According to GGA-PBEsol, ZrSi$_3$O$_8$ (P2/m, monoclinic) has an avg. distance from Si to its 6 NNs of 1.813 Å.
At the GGA-PBEsol level, HfMn$_3$Fe$_3$Si$_5$Ge (P1, triclinic) (remark: not the ground state) shows an avg. distance from Si to its 6 NNs of 2.448 Å.
According to GGA-PBEsol, Sn$_2$SiGeO$_8$ (Immm, orthorhombic) has an avg. distance from Si to its 6 NNs of 1.837 Å.
At the GGA-PBEsol level, SnSi$_2$HfO$_8$ (Pmmm, orthorhombic) shows an avg. distance from Si to its 6 NNs of 1.841 Å.
At the r2SCAN meta-GGA level, SnSi$_3$O$_8$ (Immm, orthorhombic) shows an avg. distance from Si to its 6 NNs of 1.815 Å.
At the GGA-PBE level, SnSi2GeO8 (Pm) shows an avg. distance from Si to its 6 NNs of 1.835 Å and an avg. distance from Ge to its 6 NNs of 1.912 Å.
At the GGA-PBE level, HfZrSiGeO$_8$ (P2, monoclinic) shows an avg. distance from Si to its 6 NNs of 1.849 Å and an avg. distance from Ge to its 6 NNs of 1.949 Å.